[DFT-r2SCAN] rhombohedral Sb, shear strain of +3.38% between the [1-100] and [0001] directions: mean distance to the closest neighbouring atom = 2.911 Å, minimum first-shell coordination distance d_min of Sb = 2.911 Å, maximum first-shell Sb–neighbour separation r_max = 2.926 Å
[DFT-PBEsol] Cu2O (Pn-3m): lowest q = 0 optical phonon frequency ν_opt (minus sign if imaginary) = 68.02 cm^-1
[PET-MAD-S 1.6+D3(BJ) (machine-learned potential)] HgCd2Mg2SeTe4 (Cm), biaxially strained by -3% in the (010) plane: lowest q = 0 optical phonon frequency ν_opt (minus sign if imaginary) = 22.16 cm^-1
[DFT-PBEsol] PbCsSbBr6 (P312): C33 = 8.23 GPa, C44 = 4.50 GPa, ν (Hill average) = 0.371, speed of sound (longitudinal, polycrystalline) = 1.814 km/s, transverse sound velocity v_t of the polycrystalline aggregate = 0.822 km/s, elastic-constant Debye temperature T_D = 78.92 K
[rMS-RPBEl] intermetallic La2InSn3Al4 (Amm2): heat of formation = -0.3 eV per atom
[AM05] intermetallic Mg3Y6CuNi2 (Cmmm) (remark: doubtful: it includes the strain energy of another functional's geometry): excess enthalpy over a mechanical mixture of P4/mmm MgY2Cu and P4/mmm MgY2Ni = -3.065 meV atom⁻¹
[DFT-HSE06] intermetallic Mo2Cu (I4/mmm): calculated electronic band gap = 0.0 eV
[PET-OMAD-S (machine-learned potential)] CsAlSi (P-6m2): V/N = 32 Å³/atom
[PET-OMat-S (machine-learned potential)] RbMgAgTe2 (I-4m2), -1% uniaxial strain along [001]: E(ε) − E(0) = 0.246 meV atom⁻¹, stress along the uniaxial loading direction (positive for tension) = -0.241 GPa
[BEEF-vdW] intermetallic SrCa3Rh (Pm-3m): V/N = 37 Å³/atom
[DFT-r2SCAN] Na2YScTe4 (P2/m): hole effective mass m_h* harmonically averaged over directions = 0.337 mₑ, largest normal-mode wavenumber at the simulation cell's Brillouin-zone center = 225.8 cm^-1
[DFT-HSE06] zirconium titanium copper selenide (Zr3Ti3CuSe2) (P-62m) (remark: doubtful: it includes the strain energy of another functional's geometry): heat of formation = -0.7 eV per atom